First-principles data

compound, symmetry, functional, remark, result
Ca2GeSe4, Ama2, DFT (PBEsol), -, calculated smallest valence-to-conduction band gap at the same k-point 1.510 eV
ordered HfCl2I0.5Br1.5, P1, r2SCAN+D3(BJ), doubtful, electron effective mass m* 2.36 m0